Simulation summary

alpha-Al₂O₃ (space group R3̄c, rhombohedral), Hᵢ–Hf_Al pair, charge +1, spin 1/2, about C1 symmetry, nucleus: Hf with 1 H at 1.92 Å and 6 O at 1.99 to 2.11 Å, part of the defect, 1.92 Å from the atom with the most spin by hybrid DFT (HSE06) (remark: this charge is never the stable one; the isotropic part lacks core polarization) => hafnium-177 hyperfine interaction tensor eigenvalue closest to zero 36.8 MHz, intermediate-magnitude principal value of the ¹⁷⁷Hf hyperfine tensor 37.8 MHz, ¹⁷⁷Hf A-tensor eigenvalue of largest magnitude 84.1 MHz
monoclinic HfO₂ (space group P2₁/c, monoclinic), Cuᵢ–Sr_Hf pair, charge +2, spin 1/2, about C1 symmetry, nucleus: Hf with 7 O at 2.01 to 2.33 Å, 2.08 Å from the atom with the most spin by hybrid DFT (HSE06) (remark: the isotropic part lacks core polarization) => hafnium-177 hyperfine interaction tensor eigenvalue closest to zero -25.4 MHz, intermediate-magnitude principal value of the ¹⁷⁷Hf hyperfine tensor -27.0 MHz, ¹⁷⁷Hf A-tensor eigenvalue of largest magnitude -28.6 MHz
Hf1 O4 Zr1 (space group Pc, monoclinic), W_Hf–Al_Zr pair, polar orthorhombic phase, Hf and Zr in alternate (001) planes, charge -1, spin 1, about C1 symmetry, nucleus: Hf with 7 O at 2.05 to 2.24 Å, 3.46 Å from the atom with the most spin by hybrid DFT (HSE06) (remark: hardly checked against measurements for such a metal; the isotropic part lacks core polarization) => hafnium-177 hyperfine interaction tensor eigenvalue closest to zero 6.41 MHz, intermediate-magnitude principal value of the ¹⁷⁷Hf hyperfine tensor 6.83 MHz, ¹⁷⁷Hf A-tensor eigenvalue of largest magnitude 7.56 MHz
C-type Y₂O₃, N_O–Hf_Y pair, charge +1, spin 1/2, on the Y site with 6 O at a mean 2.28 Å, about C1 symmetry, nucleus: Hf with 5 O at 2.10 to 2.18 Å and 1 N at 2.14 Å, part of the defect, 2.14 Å from the atom with the most spin by hybrid DFT (HSE06) (remark: the isotropic part lacks core polarization) => hafnium-177 hyperfine interaction tensor eigenvalue closest to zero -30.0 MHz, intermediate-magnitude principal value of the ¹⁷⁷Hf hyperfine tensor -30.1 MHz, ¹⁷⁷Hf A-tensor eigenvalue of largest magnitude -31.8 MHz